First-principles data

Q: What does HSE give for Ba3Se2S in P-3m1?
A: The electronic contribution to the dielectric constant is 4.56, the refractive index is 2.14, the birefringence Δn is 0.002, the reflectivity below the band gap is 0.131 and the α_e is 27.1 Å³ per formula unit.

Task: estimate the PBEsol + SOC result for LaIrIn5 in P4/mmm.
Answer: room-temperature resistivity 16.0 μΩ cm